When an In atom (neighbours O at 2.05, 2.06, 2.19, 2.25 and 2.31 Å; nearest metal In at 3.20 Å; 2.76 Å from the defect) at interstitial H (charge +1; as a hydroxyl; nearest metals In at 2.8 Å, In at 2.8 Å, Ga at 2.8 Å, In at 2.9 Å and Ga at 2.9 Å) in InGaZnO4 in a low-density amorphous state at 4.75 g/cm³ is calculated with LAK on r2SCAN geometries (remark: such values missed their lab check, which had only other elements; a learned potential made the glass), the nuclear quadrupole interaction constant C_Q(¹¹⁵In) is -324 MHz and the EFG tensor asymmetry is 0.63.